formula & symmetry & case & theory & remark & isotropic ²⁹Si hyperfine coupling a [MHz] & axial ²⁹Si hyperfine coupling b (A∥ = a + 2b) [MHz] \\
\hline
4H-silicon carbide & #186 & $\mathrm{Ti_{Si}}$-$\mathrm{H_{i}}$, 4H polytype, charge 0, spin 1/2, on the quasi-cubic site of Si, about Cs symmetry, nucleus: Si with 4 C at 1.84 to 1.93 Å, 2.83 Å from the atom with the most spin & DD-PBE0 on HSE06 geometries & this charge is never the stable one; the isotropic part lacks core polarization & -46.2 & -1.20 \\
diamond cubic silicon & #227 & $\mathrm{In_{Si}}$-$\mathrm{Te_{Si}}$, charge 0, spin 1/2, about C3v symmetry, nucleus: Si with 4 Si at 2.36 Å, 4.27 Å from the atom with the most spin, mean of 3 alike & DD-PBE0 on HSE06 geometries & the cell is far too small for this state; rough, as it's sensitive to the k-mesh; the isotropic part lacks core polarization & -13.9 & 0.08 \\